Simulation summary

Compound, System, Theory, Remark, "Open-circuit LA velocity along c, v_L^D [km/s]"
"(Mg, Si)-codoped w-AlN with Mg on 8.33% and Si on 8.33% of cation sites", "(0001) film, +2% biaxial strain, one Al₄₀Mg₄Si₄N₄₈ SQS", DFT-r2SCAN, not checked against measurements, 10.46
wurtzite Al₀.₇₅Sc₀.₂₅N with Si on 4.17% of the cation sites and C on 4.17% of the anion sites, "no applied stress, one SQS realization with cell contents Al₃₄Sc₁₂Si₂C₂N₄₆", r2SCAN+rVV10, -, 9.34
Y-doped wurtzite GaN with Y on 16.7% of cation sites, "(0001) film, -2% biaxial strain, one Ga₄₀Y₈N₄₈ SQS", r2SCAN+rVV10, not checked against measurements, 7.38
wurtzite Ga0.75Sc0.25N with compensating vacancies on 4.17% of the cation sites and compensating vacancies on 4.17% of the N sites, "stress-free, one quasi-random Ga34Sc12N46 cell", r2SCAN+rVV10, not checked against measurements, 6.95
GaN in the wurtzite structure, "(0001) growth plane, +3% biaxial strain", DFT (LDA), not checked against measurements, 7.74
Sc-doped wurtzite AlN with Sc on 41.7% of cation sites, "(0001) film, -2% biaxial strain, one Al₂₈Sc₂₀N₄₈ SQS", DFT-r2SCAN, not checked against measurements, 8.80
"wurtzite AlN with Sc on 50% of the cation sites, with the dopants filling adjacent basal planes in turn", "stress-free, Al24Sc24N48 cell", DFT-r2SCAN, -, 8.70
Ca-doped wurtzite ZnO with Ca on 8.33% of cation sites, "(0001) film, +1% biaxial strain, one Zn₄₄Ca₄O₄₈ SQS", DFT (LDA), not checked against measurements, 6.12